[HSE06] InSiAsO₆ in P4₂nm, tetragonal: calculated energy gap = 3.2 eV
[HSE06] K₂Nb₂MoSi₆N₁₂ in P-62m, hexagonal: calculated energy gap = 0.8 eV
[r2SCAN] ZrNF in P2₁/m, monoclinic: calculated energy gap = 2.3 eV
[DD-RSH-CAM] Al₂S₃ in Imm2, orthorhombic: calculated energy gap = 3.8 eV; vs experimental value: Al2S3 (P61): band gap = 4.1 eV
[HSE06] GeSi₂N₂ in Cmc2₁, orthorhombic: calculated energy gap = 1.8 eV
[HSE06] CdZnInOF5 in Cmm2: calculated energy gap = 3.3 eV
[HSE06] Al2SnO5 in P2/m: calculated energy gap = 4.8 eV
[HSE06] La₂Ti₄O₁₁ in P6₃, hexagonal: calculated energy gap = 3.9 eV
[an optimally tuned hybrid with spin-orbit coupling] MoSb2O6 in P-1: calculated energy gap = 2.6 eV
[HSE06] AlNb₂O₆ in P4₂/mnm, tetragonal: calculated energy gap = 1.6 eV
[HSE06] SrZnBiH in P3m1, trigonal: calculated energy gap = 1.1 eV
[r²SCANh] AgTaO₃ in R-3c, rhombohedral: calculated energy gap = 3.2 eV
[an optimally tuned hybrid with spin-orbit coupling] ferroelectric LiNbO₃ in R3c, rhombohedral: calculated energy gap = 5.5 eV; vs experimental value: optical gap = 3.8 eV (single crystal, approximate, absorption edge at 330 nm)
[DD-r²SCANH] Ca₅Al₆O₁₄ in Cmc2₁, orthorhombic: calculated energy gap = 7.9 eV
[r²SCAN+U] CuPdO₂ in Pmna, orthorhombic: calculated energy gap = 1.3 eV
[HSE06] KDyF₄ in P4/mmm, tetragonal (remark: 4f levels left out): calculated energy gap = 8.7 eV
[r²SCANh] Cs12Li5AuTa6O24 in Cm: calculated energy gap = 4.8 eV
[r²SCAN+rVV10] Au₂Sb₂TeSe in P-1, triclinic: calculated energy gap = 0.1 eV
[DD-r²SCANH with spin-orbit coupling] ZrSn3O8 in Pmmm: calculated energy gap = 4.4 eV
[r²SCANh] GaPa₃N₆ in Cmc2₁, orthorhombic: calculated energy gap = 2.8 eV
[HSE06] Zn3Ga4N6 in Pnnm: calculated energy gap = 1.8 eV
[HSE06] SeOF₂ in Pca2₁, orthorhombic: calculated energy gap = 5.5 eV
[r2SCAN] BaNi₂P₈ in Fm-3m, cubic: calculated energy gap = 0.0 eV
[HSE06] SrFe2O4 in P21: calculated energy gap = 4.6 eV